First-principles data

r²SCAN predicts that Y5As2O10Cl (C2/m) has a Vzz at the As nucleus of -25.3 ×10²¹ V/m², an asymmetry parameter of the electric field gradient at As of 0.18, an As NQCC (absolute value) of 190 MHz, a frequency of the uppermost As NQR line of 95.6 MHz, a Vzz at the Cl nucleus of 4.37 ×10²¹ V/m² and an asymmetry parameter of the electric field gradient at Cl of 0.56.
r2SCAN + SOC predicts that NbVRhPt (#47) has an orbital moment of V for a-axis magnetisation of 0.002 μB, an orbital moment of Pt for a-axis magnetisation of 0.005 μB, a mL(V) with spins along the c direction of -0.007 μB and a mL(Pt) with spins along the c direction of -0.003 μB.
r²SCAN predicts that ordered Hf0.75Zr0.25Mn2 (#160) has a formation enthalpy of -0.1 eV/atom.
HSE predicts that Cm4Zr3TiO14 (#166) has a theoretical energy gap of 4.1 eV.
r2SCAN+rVV10 predicts that TaPtS5 (#63) has an imaginary dielectric function ε2 (interband only) at 3 eV of 11 and an imaginary dielectric function ε2 (interband only) at 5 eV of 8.3.
r²SCAN predicts that Y2MgCo2 (#15) has a net magnetic moment μ of 0.0 μB/atom.
HSE predicts that Ba2CoNpO6 (#225) has a theoretical energy gap of 3.1 eV.
r2SCAN+rVV10 predicts that C17H12ClNO5 (#2) has a theoretical minimum direct energy gap of 2.97 eV.